First-principles data

| compound | symmetry | system | theory | remark | surface energy per unit area [J m-2] |
|---|---|---|---|---|---|
| tetragonal V5Al3(100) | I-4m2 | 7.4 Å film | WC | doubtful: it includes the strain energy of another functional's geometry | 2.5 |
| orthorhombic Pd6Al5(001) | Immm | 12.9 Å film | DFT-PBEsol | - | 1.4 |
| orthorhombic Ca2CdAsSb(100) | Cmc2_1 | 8.8 Å film | WC | doubtful: it includes the strain energy of another functional's geometry | 0.9 |
| tetragonal ScTiCu4Al2(110) | I4_1/amd | 10.7 Å film | SG4 | doubtful: it includes the strain energy of another functional's geometry | 1.9 |
| orthorhombic Ca2Pd2Cu(100) | Immm | 6.4 Å film | PET-OMAD-S (machine-learned potential) | - | 1.1 |
| trigonal HgBi2(10-10) | P-3m1 | 15.6 Å film | PET-MAD-S 1.6 (machine-learned potential) | - | 0.5 |
| La4Au2Ag3 | P-3m1 | (11-20) surface, 10.2 Å film | DFT-PBEsol | - | 0.9 |
| rhombohedral La2ZnPtO6(11-20) | R-3 | 11.4 Å film | DFT-PBEsol | - | 1.2 |
| LaAg2Sn | P63/mmc | (10-10) surface, 12.4 Å film | HSE12 | doubtful: it includes the strain energy of another functional's geometry | 1.0 |
| tetragonal Pt8Ga(110) | I4/mmm | 11.7 Å film | DFT-PBEsol | - | 2.2 |
| orthorhombic YAsO(100) | Imm2 | 3.9 Å film | DFT (LDA) | - | 0.9 |
| tetragonal Mg5Rh4Pd(110) | P4/mmm | 4.4 Å film | MS1 | doubtful: it includes the strain energy of another functional's geometry | 1.6 |
| tetragonal Sc2PdSi2(100) | P4/mbm | 12.6 Å film | PET-OMAD-S (machine-learned potential) | - | 1.7 |
| monoclinic Zr2Ti3RuN6(010) | C2/m | 9.2 Å film | PET-OMat-S (machine-learned potential) | - | 2.2 |
| orthorhombic TiMo3(010) | Cmmm | 6.7 Å film | DFT (LDA) | doubtful: it includes the strain energy of another functional's geometry | 3.1 |
| tetragonal Ca2MgRh2(100) | P4/mbm | 13.9 Å film | DFT (LDA) | doubtful: it includes the strain energy of another functional's geometry | 1.3 |
| monoclinic InAl2NAs2(010) | Cm | 3.7 Å film | DFT-HSE06 | doubtful: it includes the strain energy of another functional's geometry | 0.5 |
| orthorhombic MgZn2S2Se(100) | Imm2 | 3.9 Å film | DFT-HSE06 | - | 0.4 |
| hexagonal Ta2Fe3Ga(10-10) | P6_3/mmc | 12.5 Å film | DFT-PBEsol | - | 3.3 |
| hexagonal Rh2Zn4GeSi(11-20) | P-6m2 | 6.1 Å film | DFT-HSE06 | doubtful: it includes the strain energy of another functional's geometry | 1.4 |
| NiAs-type niobium monosulfide(10-10) | - | 11.3 Å film | r²SCAN+D3(BJ)-ATM | - | 1.1 |
| tetragonal Ti4NiZn(110) | P4/mmm | 8.4 Å film | DFT-HSE06 | doubtful: it includes the strain energy of another functional's geometry | 1.8 |
| MnP-type PdSi | Pnma | (110) surface, 8.7 Å film | DFT-r2SCAN | - | 1.4 |
| L12 Pt3In(111) | Pm-3m | 6.9 Å film | PBEsol+SOC | doubtful: it includes the strain energy of another functional's geometry | 1.6 |